DFT results

[r2SCAN meta-GGA] NpLuO4 (space group R-3m): Np local moment = 1.81 μB
[r2SCAN meta-GGA] Fe5W (space group F-43m): W local moment = -0.75 μB
[r2SCAN meta-GGA] TiMnMgS4 (space group Imma): Mn local moment = 4.16 μB, Ti local moment = 0.34 μB
[r2SCAN+U] UEu2F8 (space group I4/mmm): Eu local moment = 6.51 μB, U local moment = 2.28 μB
[r2SCAN+rVV10] C14H26CoO6 (space group P-1): Co local moment = 2.56 μB
[r2SCAN meta-GGA] PtPd4MnP (space group P4/mmm): Mn local moment = 4.23 μB, Pd local moment = 0.06 μB, Pt local moment = 0.15 μB
[r2SCAN meta-GGA] Fe2NiSe4 (space group Cm): Ni local moment = 1.13 μB
[r2SCAN+U+rVV10] CsV2Br6 (space group C2/m): V local moment = 2.26 μB